DFT results

formula, theory, Co-C separation at the saddle point for the dissociating bond [angstrom], "imaginary frequency of the transition state (magnitude, rigid slab) [cm⁻¹]", "q_ads(TS), net Bader charge [e]", ZPE difference between transition state and initial state [eV]
surface reaction Co(CH2CHCH2)(CO)_ads → Co(CH2CHCH2)_ads + CO_ads at the Co/Si-terminated (110) surface of CoSi2, rev-vdW-DF2, 2.12, 141, -0.49, -0.01